| Compound | Functional | Result |
|---|---|---|
| ruthenium/Ga2AsSb(110) stack | r²SCAN | interfacial energy per unit area (γ_int) 0.856 J/m2 |
| bismuth/germanium(110) stack | r²SCAN | interfacial energy per unit area (γ_int) 0.532 J/m2 |
| ruthenium/zinc sulfide (110) stack | r²SCAN | interfacial energy per unit area (γ_int) 1.86 J/m2 |
| nickel monoaluminide/gallium phosphide (100) stack | r²SCAN | interfacial energy per unit area (γ_int) 1.29 J/m2 |
| iridium/In2AsP(001) stack | r²SCAN | interfacial energy per unit area (γ_int) 0.617 J/m2 |
| dinickel germanide/InGaAs2(110) stack | r²SCAN | interfacial energy per unit area (γ_int) 0.997 J/m2 |
| Ag/Ru | r²SCAN | specific interface energy σ_int 1.35 J/m2; ideal work of separation 2.40 J/m2 |
| yttrium/InAlAs2(110) stack | r²SCAN | interfacial energy per unit area (γ_int) -2.82 J/m2 |
| molybdenum/InGaAs2(110) stack | r²SCAN | interfacial energy per unit area (γ_int) 1.29 J/m2 |
| Cu on InAs(110) | r²SCAN | interfacial energy per unit area (γ_int) 1.02 J/m2 |
| titanium disilicide/indium arsenide (110) stack | r²SCAN | interfacial energy per unit area (γ_int) 1.29 J/m2 |
| MoSi2 on InP(110) | r²SCAN | interfacial energy per unit area (γ_int) 1.72 J/m2 |
| PdCoO2/cadmium selenide (0001) stack | r²SCAN | interfacial energy per unit area (γ_int) -1.26 J/m2 |
| Cu/Mo | r²SCAN | specific interface energy σ_int 1.02 J/m2; ideal work of separation 3.59 J/m2 |
| Re on InAs(001) | r²SCAN | interfacial energy per unit area (γ_int) 1.46 J/m2 |
| hafnium/SiGe(110) stack | r²SCAN | interfacial energy per unit area (γ_int) -0.629 J/m2 |